Calculated properties

formula	symmetry	case	theory	work function [eV]
vanadium molybdenum carbide VMo2C2	R-3m	(11-20) slab, 8.9 Å thin film	r2SCAN	4.1